Li4AsP3Se8 (space group Cm) / PBEsol / density: 4.321 g/cm³ / mean distance to the nearest neighbour: 2.397 Å / lattice constant a: 12.88 Å / lattice constant b: 7.637 Å / lattice constant c: 7.603 Å / β of the conventional cell: 121.8 °